* La2Pd2Au3 [C2/m]: r2SCAN ΔEf -0.85 eV atom⁻¹